Calculations on Zr9Ti3C11 [Cm] with r2SCAN yield a cell volume per atom of 13.0 Å^3/atom.